LDA run on Sn2Sb2O7 in C2/m finished: volume = 13.1 Å³ per atom
r²SCAN run on tetragonal CdPt₂Al in P4/mmm, in the unit cell of MgPt₂Al finished: average DOS within approximately ±0.2 eV of the Fermi level = 0.341 states/eV per atom, avg. Fermi velocity vF = 7.013 10⁵ m/s, Voigt–Reuss–Hill shear modulus = 61.03 GPa, modulus of elasticity (Hill average) = 167.9 GPa, elastic stiffness c11 = 270.2 GPa, elastic stiffness c12 = 201.8 GPa